Computed values

| compound | symmetry | theory | calculated electronic band gap [eV] |
|---|---|---|---|
| tetragonal AlRbS₂ | I4̄2d | DFT-HSE06 | 4.79 |
| orthorhombic AlGaCu₂S₄ | Pmn2₁ | DFT-HSE06 | 2.35 |
| tetragonal Fe₂CaAs₂ | I4/mmm | DFT-r2SCAN | 0.00 |
| ScPdAs | P-62m | DFT-r2SCAN | 0.00 |
| rhombohedral LiSiBO₄ | R3 | DFT-r2SCAN | 6.97 |
| triclinic Li₂I₂O₈ | P1 | DFT-PBEsol | 1.59 |
| CaThN2 | I41/amd | DFT-r2SCAN | 1.29 |
| tetragonal MgRaGeTe₄ | I4̄ | HSE06+D3 | 0.86 |
| cubic AuAgF₆ | Ia3̄ | an optimally tuned hybrid with spin-orbit coupling | 2.09 |
| rhombohedral ReSrO₃ | R3̄c | DFT-r2SCAN | 1.35 |
| CsMnI3 | P63/mmc | DFT-HSE06 | 3.85 |
| rhombohedral NiO₃H₃ | R3 | r2SCAN+U+rVV10 | 1.05 |
| hexagonal ReAgN₂ | P6₃/mmc | DFT-HSE06 | 1.15 |
| Na2LiBe3As3 | C2 | DFT-HSE06 | 1.44 |
| SrY2Al2O7 | I4/mmm | DFT-HSE06 | 5.46 |
| hexagonal BiPbK | P6₃mc | DFT-HSE06 | 0.38 |